BeCN2 in I-4m2, tetragonal, under 2.5 GPa; GGA-PBEsol; mean atomic volume 9 A^3/atom
BiCdSrNa in F-43m, cubic; HSE; mean atomic volume 31 A^3/atom